DFT results

Hf3TiMo2Pt2 [I4mm] by r2SCAN => ρ_calc 13.86 g/cm^3, mean nearest-neighbour (NN) spacing 2.799 Å, a 4.665 Å, cell length c 12.84 Å, mean bond length at the Hf site for 14-fold coordination 3.023 Å, mean bond length at the Ti site for 14-fold coordination 3.008 Å